First-principles data

r2SCAN+U run on tetragonal Sr₄MnRuO₈ (P4/mmm, no. 123) finished: theoretical bandgap = 0.00 eV
r2SCAN run on monoclinic KNa₉Tl₃ (C2/m, no. 12) finished: Drude plasma energy ħΩ_p = 3.56 eV, r.m.s. Fermi speed = 6.08 ×10⁵ m/s, product of resistivity and mean free path = 25.5 ×10⁻¹⁶ Ω m², smallest principal plasma frequency = 2.89 eV, ωp,max = 4.50 eV, ρλ product along the best axis = 17.6 ×10⁻¹⁶ Ω m²